Calculated properties

transition-state theory on r2SCAN+rVV10 gives trimethoxy(phenyl)silane adsorbed on methylated amorphous SiO2 (a model of SiOCH), with 2.8 Si-CH3 and 1.4 OH per nm² (1.45 nm² cell) (remark: not checked against measurements; one patch of a glass that a learned potential made; the slab may have a lower form) an Arrhenius desorption activation energy of the intact molecule at 250 °C of 1.01 eV, a log10 of the attempt frequency for molecular desorption in s⁻¹ at 250 °C of 19.7, a 150 °C rate constant for desorption as the intact molecule, as log10(k/s⁻¹) of 7.6, a 250 °C rate constant for desorption as the intact molecule, as log10(k/s⁻¹) of 9.9, a 350 °C rate constant for desorption as the intact molecule, as log10(k/s⁻¹) of 11.5 and a 450 °C rate constant for desorption as the intact molecule, as log10(k/s⁻¹) of 12.6. transition-state theory on ωB97M-V//r2SCAN+rVV10 predicts that methylsilane adsorbed on amorphous Si3N4, surface groups: 4.3 NH2/nm² + 4.3 NH/nm² (1.16 nm² cell) (remark: not checked against measurements; one patch of a glass that a learned potential made; the slab has a lower form) has an Arrhenius desorption activation energy of the intact molecule at 250 °C of 0.36 eV, a 150 °C rate constant for desorption as the intact molecule, as log10(k/s⁻¹) of 11.5, a 250 °C rate constant for desorption as the intact molecule, as log10(k/s⁻¹) of 12.3 and a 350 °C rate constant for desorption as the intact molecule, as log10(k/s⁻¹) of 12.9.